compound; symmetry; system; functional; remark; result; lab value
Nb₃Al₅; P4/mmm; -; PET-OMat-S (machine-learned potential); -; heat of formation -0.30 eV/atom; -
IrRhCu2; P3m1; -; GGA-PBEsol; -; "orientation-averaged ρλ product 7.351 10⁻¹⁶ Ω m²; resistivity–mean free path product in the basal plane 6.825 10⁻¹⁶ Ω m²; ρ0 × λ (∥ c) 8.688 10⁻¹⁶ Ω m²; isotropic Poisson ratio (VRH) 0.309; polycrystalline P-wave velocity 5.259 km/s; transverse wave speed cT in a polycrystalline solid 2.764 km/s"; -
CdZn2S2Se; I-4m2; -; GGA-PBEsol; without LO-TO splitting; highest Γ-point phonon frequency 307 cm^-1; -
CaCd; R3̄m; -; GGA-PBEsol; -; "a-axis lattice constant 5.336 angstrom; lattice parameter c 6.520 angstrom; calculated density 4.726 g cm⁻³; mean nearest-neighbour (NN) spacing 3.260 angstrom; mean Cd–neighbor distance (8 nearest neighbors) 3.265 angstrom"; -
zinc-blende ZnTe; -; -; HSEsol; -; theoretical electronic band gap 2.12 eV; band gap = 2.26 eV (cubic, 300 K)
wurtzite boron phosphide; -; pressurized to 1.5 GPa; GFN1-xTB (tight binding); -; softest optical mode frequency at q = 0 (negative if unstable) 190.8 cm^-1; -
rock-salt calcium sulphide; -; +2% strain applied along the [001] axis; GGA-PBEsol; -; "calculated density 2.645 g cm⁻³; mean nearest-neighbour (NN) spacing 2.808 angstrom; shortest bond length from Ca to its first coordination sphere 2.808 angstrom; longest Ca–X distance (X = first-shell neighbor) 2.872 angstrom; average transverse strain -0.277 %"; unstrained CaS (oldhamite, cubic, Fm-3m): density = 2.58 g/cm³
Ca2BeN2; I4/mmm; -; GGA-PBEsol; -; "calculated density 2.744 g cm⁻³; mean nearest-neighbour (NN) spacing 1.889 angstrom; a-axis lattice constant 3.516 angstrom; lattice parameter c 11.47 angstrom; average distance from the Be site to its 2 nearest neighbors 1.542 angstrom"; -